DFT results

With RPBE on r2SCAN geometries, we obtain for interstitial Ir in WC (P-6m2) (remark: not checked against measurements) an Ir defect formation energy (reference: elemental bulk Ir) of 11.22 eV. With RPBE on r2SCAN geometries, we obtain for Ga on Ru's site in RuTi (Pm-3m) (remark: not checked against measurements) a solution energy of Ga relative to bulk Ga and bulk Ru of 1.00 eV. With r2SCAN+rVV10 on rescaled r2SCAN geometries, we obtain for P in an interstitial position (P(i)) in OsAl (Pm-3m, #221) (most stable site, P next to 2 Al and 4 Os, P taken from P2 gas) (remark: not checked against measurements) a solution energy without ZPE correction of 2.60 eV and a zero-point-corrected dissolution energy (zero-point term from r²SCAN) of 2.67 eV. Calculations on an extra Sn atom in amorphous HfO2 (charge +2, Fermi level at mid-gap, mean over cells' lowest sites) with r2SCAN+rVV10 on r2SCAN geometries (remark: not checked against measurements; a learned potential made the glass; the glass settled further in some cells) yield an E_sol vs. bulk Sn of 0.36 eV and a solution energy with a gas-phase Sn atom as reference of -3.03 eV. With r2SCAN, we obtain for a Mg dopant on a Mo site (Mg(Mo)) in MoN (Pnma, #62) (remark: not checked against measurements; the perfect host can distort, which makes this less sure) a solution energy of Mg relative to bulk Mg and bulk Mo of -0.76 eV. With RPBE on rescaled r2SCAN geometries, we obtain for chlorine trapped by the aluminum vacancy in Ni2Al3 (P-3m1, #164) (the lowest of the inequivalent Al sites, Cl next to 3 Al and 1 Ni, host Ni displaced off the lattice sites, including the vacancy's formation, Cl taken from HCl with release of H2, removed Al referred to the pure element) (remark: not checked against measurements) a solution energy without ZPE correction of 3.52 eV and a zero-point-corrected dissolution energy (zero-point term from r²SCAN) of 3.51 eV. Calculations on a Rh dopant on a Zr site (Rh(Zr)) in ZrSi2 (Cmcm, #63) with r2SCAN (remark: not checked against measurements) yield a solution energy of Rh relative to bulk Rh and bulk Zr of 2.07 eV. With PBEsol on rescaled r2SCAN geometries, we obtain for C in an interstitial position (C(i)) in Ta5N6 (P63/mcm, #193) (most stable site, C takes a site of N and pushes that atom out, C next to 1 N, host N displaced off the lattice sites, C taken from diamond) (remark: not checked against measurements; the real crystal is probably full of vacancies, unlike this ideal one) a solution energy without ZPE correction of 3.92 eV. Calculations on a Mo dopant on a Si site (Mo(Si)) in IrSi (Pnma, #62) (rich limits set by the pure elements or spontaneous vacancies, ignoring other compounds) with r2SCAN (remark: not checked against measurements) yield a dissolution energy of Mo from bulk Mo (Ir-rich) of 1.05 eV and a dissolution energy of Mo from bulk Mo (Si-rich) of 2.52 eV. Calculations on a Si dopant on a Nb site (Si(Nb)) in Nb4N3 (I4/mmm, #139) (the lowest of the inequivalent sites) with RPBE on r2SCAN geometries (remark: not checked against measurements) yield a solution energy of Si relative to bulk Si and bulk Nb of 2.90 eV. Calculations on a substitutional gold impurity at the nitrogen site in TaN (P-6m2) (chemical potentials bounded by the elemental phases or spontaneous vacancy formation, competing compounds not considered) with RPBE on r2SCAN geometries (remark: not checked against measurements; may not be converged with the cell's size) yield a dissolution energy of Au from bulk Au (Ta-rich) of 9.01 eV and a dissolution energy of Au from bulk Au (N-rich) of 10.90 eV. With PBEsol on r2SCAN geometries, we obtain for an added Bi atom in a-Ni50Zr50 (relaxed from the largest voids, mean over sites) (remark: not checked against measurements; a learned potential made the glass) an E_sol vs. bulk Bi of 0.25 eV and a solution energy at the saddle point of the lowest-barrier hop, relative to bulk Bi of 1.54 eV.